Calculated properties

RbBa16V7I48 (space group P-1) was studied in r2SCAN+U+rVV10, where its shear modulus equals 9 GPa and its Young's modulus E equals 23 GPa.